Computed values

When CaFeO2 (No. 113) is calculated with r2SCAN+U+rVV10, the calculated least direct gap is 2.27 eV.